At the HSE06 + SOC level, electrons in cinnabar (HgS) [P3221] shows a S at carrier concentration 1e+18 cm⁻³ and T = 600 K of -495 μV K⁻¹, a S at carrier concentration 1e+19 cm⁻³ and T = 600 K of -298 μV K⁻¹ and a S at carrier concentration 1e+20 cm⁻³ and T = 600 K of -122 μV K⁻¹. At the HSE06 + SOC level, electrons in Na2ZnS2 [Ibam] shows a S at carrier concentration 1e+18 cm⁻³ and T = 600 K of -414 μV K⁻¹, a S at carrier concentration 1e+19 cm⁻³ and T = 600 K of -223 μV K⁻¹ and a S at carrier concentration 1e+20 cm⁻³ and T = 600 K of -75 μV K⁻¹. According to r²SCAN + SOC, n-type carriers in Al2O5Sr2 [Ima2] has a S at carrier concentration 1e+18 cm⁻³ and T = 600 K of -494 μV K⁻¹, a S at carrier concentration 1e+19 cm⁻³ and T = 600 K of -298 μV K⁻¹ and a S at carrier concentration 1e+20 cm⁻³ and T = 600 K of -125 μV K⁻¹. According to r²SCAN + SOC, electrons in HgZn2Te3 [Cc] has a S at carrier concentration 1e+18 cm⁻³ and T = 600 K of -258 μV K⁻¹ and a S at carrier concentration 1e+19 cm⁻³ and T = 600 K of -105 μV K⁻¹. According to r²SCAN + SOC, n-type carriers in AgSScSe [R3m] (remark: The undoped crystal's own electrons and holes change the coefficient by 10 μV/K or more up to 10¹⁸ per cm³ at 900 K, and the second set's often at heavier doping and lower temperature too. Those values hang on the gap, and on giving electrons and holes the same relaxation time. r2SCAN usually makes a gap too narrow. HSE06 gives these bands a gap of 1.82 eV) has a S at carrier concentration 1e+18 cm⁻³ and T = 600 K of -700 μV K⁻¹, a S at carrier concentration 1e+19 cm⁻³ and T = 600 K of -502 μV K⁻¹, a S at carrier concentration 1e+20 cm⁻³ and T = 600 K of -306 μV K⁻¹ and a S at carrier concentration 1e+21 cm⁻³ and T = 600 K of -127 μV K⁻¹. At the r²SCAN + SOC level, n-type carriers in ordered Na0.25Li0.75NH2 [I-4] shows a S at carrier concentration 1e+18 cm⁻³ and T = 600 K of -508 μV K⁻¹, a S at carrier concentration 1e+19 cm⁻³ and T = 600 K of -312 μV K⁻¹ and a S at carrier concentration 1e+20 cm⁻³ and T = 600 K of -135 μV K⁻¹. At the r²SCAN + SOC level, n-type carriers in chalcopyrite CdGeP2 shows a S at carrier concentration 1e+18 cm⁻³ and T = 600 K of -366 μV K⁻¹, a S at carrier concentration 1e+19 cm⁻³ and T = 600 K of -221 μV K⁻¹, a S at carrier concentration 1e+20 cm⁻³ and T = 600 K of -176 μV K⁻¹ and a S at carrier concentration 1e+21 cm⁻³ and T = 600 K of -93 μV K⁻¹. According to HSE06 + SOC, holes in Mg9Si5 [P63/m] has a S at carrier concentration 1e+18 cm⁻³ and T = 600 K of -28 μV K⁻¹, a S at carrier concentration 1e+19 cm⁻³ and T = 600 K of 155 μV K⁻¹, a S at carrier concentration 1e+20 cm⁻³ and T = 600 K of 150 μV K⁻¹ and a S at carrier concentration 1e+21 cm⁻³ and T = 600 K of 81 μV K⁻¹. At the HSE06 + SOC level, n-type carriers in Ba2SrTe3 [P-3m1] shows a S at carrier concentration 1e+18 cm⁻³ and T = 600 K of -573 μV K⁻¹, a S at carrier concentration 1e+19 cm⁻³ and T = 600 K of -376 μV K⁻¹, a S at carrier concentration 1e+20 cm⁻³ and T = 600 K of -188 μV K⁻¹ and a S at carrier concentration 1e+21 cm⁻³ and T = 600 K of -53 μV K⁻¹. According to r²SCAN + SOC, n-type carriers in N2SrTi [P4/nmm] (remark: The undoped crystal's own electrons and holes change the coefficient by 10 μV/K or more up to 10¹⁸ per cm³ at 900 K, and the second set's often at heavier doping and lower temperature too. Those values hang on the gap, and on giving electrons and holes the same relaxation time. r2SCAN usually makes a gap too narrow. HSE06 gives these bands a gap of 1.94 eV) has a S at carrier concentration 1e+18 cm⁻³ and T = 600 K of -524 μV K⁻¹, a S at carrier concentration 1e+19 cm⁻³ and T = 600 K of -326 μV K⁻¹ and a S at carrier concentration 1e+20 cm⁻³ and T = 600 K of -132 μV K⁻¹. According to r²SCAN + SOC, holes in TlBS3 [P21/c] has a S at carrier concentration 1e+18 cm⁻³ and T = 600 K of 651 μV K⁻¹, a S at carrier concentration 1e+19 cm⁻³ and T = 600 K of 453 μV K⁻¹, a S at carrier concentration 1e+20 cm⁻³ and T = 600 K of 259 μV K⁻¹ and a S at carrier concentration 1e+21 cm⁻³ and T = 600 K of 95 μV K⁻¹. At the r²SCAN + SOC level, positive charge carriers (holes) in CuP3Si2 [Cc] (remark: The undoped crystal's own electrons and holes change the coefficient by 10 μV/K or more up to 10¹⁸ per cm³ at 600 K and up to 10¹⁹ at 900 K, and the second set's often at heavier doping and lower temperature too. Those values, of which some even have their sign reversed, hang on the gap, and on giving electrons and holes the same relaxation time. r2SCAN usually makes a gap too narrow. HSE06 gives these bands a gap of 0.98 eV) shows a S at carrier concentration 1e+18 cm⁻³ and T = 600 K of 297 μV K⁻¹, a S at carrier concentration 1e+19 cm⁻³ and T = 600 K of 422 μV K⁻¹, a S at carrier concentration 1e+20 cm⁻³ and T = 600 K of 234 μV K⁻¹ and a S at carrier concentration 1e+21 cm⁻³ and T = 600 K of 65 μV K⁻¹.